Simulation summary

| Crystal | Space group | Case | Functional | Remark | Result |
|---|---|---|---|---|---|
| Mn3Pd2PtNi6 | C2/m | - | DFT-PBEsol | - | average DOS within approximately ±0.4 eV of the Fermi level 1.090 states/eV per atom; spin polarization near the Fermi level 13.00 %; arithmetic mean of the Voigt and Reuss shear moduli 98.89 GPa; E$_{VRH}$ 254.7 GPa; Γ-point frequency of the computational cell's topmost phonon branch 281.2 1/cm; max. atomic spin moment m$_{s}$ 3.356 μB |
| Al$_{2}$Fe$_{2}$YC | P4/mmm, No. 123 | - | AM05 | - | average DOS within approximately ±0.4 eV of the Fermi level 0.565 states/eV per atom |
| B4N2AsP | Pm | - | DFT-r2SCAN | - | average DOS within approximately ±0.4 eV of the Fermi level 0.021 states/eV per atom; Γ-point frequency of the computational cell's topmost phonon branch 1003 1/cm |
| BaLaIn4 | P6/mmm | - | DFT-r2SCAN | - | average DOS within approximately ±0.4 eV of the Fermi level 0.701 states/eV per atom; Γ-point frequency of the computational cell's topmost phonon branch 149.8 1/cm |
| Mg$_{5}$Hf | P2/m, No. 10 | - | DFT-HSE06 | - | average DOS within approximately ±0.4 eV of the Fermi level 0.492 states/eV per atom |
| Ag$_{4}$SrBaGe$_{2}$Si$_{2}$ | Amm2, No. 38 | - | DFT-PBEsol | - | average DOS within approximately ±0.4 eV of the Fermi level 0.347 states/eV per atom; arithmetic mean of the Voigt and Reuss shear moduli 40.66 GPa; E$_{VRH}$ 103.5 GPa; Γ-point frequency of the computational cell's topmost phonon branch 315.4 1/cm; alloy formation enthalpy from the I4mm parent compounds SrAg$_{2}$GeSi and BaAg$_{2}$GeSi 3.615 meV per atom; Poisson's ratio (Voigt–Reuss–Hill average) 0.272 |
| Zn$_{2}$Au$_{8}$ScHf | P$\bar{1}$, No. 2 | - | DFT-HSE06 | - | average DOS within approximately ±0.4 eV of the Fermi level 0.284 states/eV per atom |
| Ni$_{8}$YLaGe$_{2}$ | Immm, No. 71 | - | r²SCAN-L | - | average DOS within approximately ±0.4 eV of the Fermi level 0.665 states/eV per atom |
| Hf2ZrTi3N6 | C2/m | +1.6% uniaxial strain along [100], other dimensions held | DFT-r2SCAN | - | average DOS within approximately ±0.4 eV of the Fermi level 0.394 states/eV per atom; energy difference ΔE with respect to the unstrained lattice 4.001 meV per atom; uniaxial stress (tension positive) 7.362 GPa |
| NbN (niobium mononitride) | Pm$\bar{3}$m, No. 221 | - | r²SCAN+SOC | - | average DOS within approximately ±0.4 eV of the Fermi level 0.696 states/eV per atom |
| GaMg | Cmmm, No. 65 | - | DFT (LDA) | - | average DOS within approximately ±0.4 eV of the Fermi level 0.347 states/eV per atom |
| Zr3Hf2NbN6 | P3m1 | - | LDA (VWN) | - | average DOS within approximately ±0.4 eV of the Fermi level 0.345 states/eV per atom |
| Ti3ReNi2 | P4/mmm | - | optB88-vdW | - | average DOS within approximately ±0.4 eV of the Fermi level 1.039 states/eV per atom |
| NbPtS3Se | Pm | - | SCAN+rVV10 | - | average DOS within approximately ±0.4 eV of the Fermi level 0.325 states/eV per atom |
| SnAuPd$_{4}$ | C2, No. 5 | - | DFT-r2SCAN | - | average DOS within approximately ±0.4 eV of the Fermi level 0.477 states/eV per atom; Γ-point frequency of the computational cell's topmost phonon branch 184.4 1/cm |
| Pt$_{10}$RhIr | I4/mmm, No. 139 | (001) plane strained biaxially by +3% | r²SCAN+rVV10+SOC | - | average DOS within approximately ±0.4 eV of the Fermi level 1.368 states/eV per atom |
| rocksalt vanadium monocarbide | Fm$\bar{3}$m, No. 225 | - | SCAN | - | average DOS within approximately ±0.4 eV of the Fermi level 0.536 states/eV per atom |
| TiNiSi4 | C2/m | - | r²SCAN-L | - | average DOS within approximately ±0.4 eV of the Fermi level 0.370 states/eV per atom |
| Hf$_{3}$SeS$_{2}$ | Cmcm, No. 63 | - | DFT (LDA) | - | average DOS within approximately ±0.4 eV of the Fermi level 0.331 states/eV per atom |
| Ga$_{3}$AlAg$_{6}$Sr$_{2}$ | P$\bar{6}$m2, No. 187 | - | DFT-r2SCAN | doubtful | average DOS within approximately ±0.4 eV of the Fermi level 0.412 states/eV per atom |
| InSc$_{2}$YP | P4/mmm, No. 123 | - | DFT-HSE06 | - | average DOS within approximately ±0.4 eV of the Fermi level 0.383 states/eV per atom; Γ-point frequency of the computational cell's topmost phonon branch 493.7 1/cm |
| trigonal barium disilicide | P$\bar{3}$m1, No. 164 | - | r²SCAN+D3(BJ) | - | average DOS within approximately ±0.4 eV of the Fermi level 0.299 states/eV per atom |
| SnMo$_{3}$S$_{7}$Te | P3m1, No. 156 | uniaxially strained by -0.5% along [1$\bar{1}$00] | rVV10 | - | average DOS within approximately ±0.4 eV of the Fermi level 0.116 states/eV per atom; energy difference ΔE with respect to the unstrained lattice 0.248 meV per atom; uniaxial stress (tension positive) -0.775 GPa |
| Pd$_{2}$ScLi | P4/mmm, No. 123 | - | DFT-PBEsol | - | average DOS within approximately ±0.4 eV of the Fermi level 0.341 states/eV per atom; arithmetic mean of the Voigt and Reuss shear moduli 43.45 GPa; E$_{VRH}$ 115.0 GPa; Γ-point frequency of the computational cell's topmost phonon branch 418.8 1/cm; Poisson's ratio (Voigt–Reuss–Hill average) 0.324; longitudinal acoustic velocity (polycrystalline average) 4.788 km/s |